Simulation summary

When bis(ethylbenzene)molybdenum adsorbed on bare W(110) (1.13 nm² cell) is calculated with r2SCAN+rVV10 (remark: a lower, reacted state exists; crowded by its periodic images; the adsorbed molecule has a nearly broken bond), the shortest distance from the molecule's Mo to the surface's W is 2.65 Å, the shortest distance from the molecule's C to the surface's W is 2.22 Å, the relative lengthening of the molecule's most elongated Mo-C bond upon adsorption is 135 % and the net Bader charge of the adsorbed molecule is -1.42 e.